DFT results

r²SCAN+rVV10 run on hydrogen-passivated Ge(100)-2×1 surface with a single H on every dimer atom, surface Ge atom (bonded to 3 Ge, and to Sn of the adsorbate; level with the adsorbate-free surface's top heavy atom) beside the adsorbed product of the step Ge-H* + Sn(NMe2)4 → Ge-Sn(NMe2)3* + HNMe2, surface concentration Γ = 0.78 nm⁻² (remark: the product may have lower forms) finished: shortest bond length Ge-Ge = 2.45 Å, longest bond length Ge-Ge = 2.51 Å, bond length Ge-Sn (to the adsorbate) = 2.62 Å